{"compound": "orthorhombic ErCl3 (erbium trichloride)", "space_group": "Fddd", "method": "r2SCAN+rVV10", "bulk elastic modulus [GPa]": 13}
{"compound": "rhombohedral CsHf2V3O12", "space_group": "R-3c", "method": "r2SCAN+U", "bulk elastic modulus [GPa]": 89}
{"compound": "tetragonal YIr2Ge2", "space_group": "P4/nmm", "method": "r2SCAN", "bulk elastic modulus [GPa]": 176}
{"compound": "hexagonal MoBO3", "space_group": "P-62c", "method": "r2SCAN", "bulk elastic modulus [GPa]": 129}